At the r²SCAN level, BaSr4Sc10Zr10Sb10S5 [I4/m, no. 87] shows an incompressibility of 75 GPa. According to r²SCAN, Cr5Si3 [I4/mcm, no. 140] has an incompressibility of 139 GPa. Experiment gives Na2Ti2O5 (phase not stated) a formation enthalpy of -2539.7 kJ/mol (298 K). According to HSE06, Na2Ti2O5 [C2/m, no. 12] has a formation energy per atom of -2.75 eV per atom. At the r²SCAN level, the (100) surface of Sn5O6 [P21/c] shows a γ_surf of 0.08 J/m².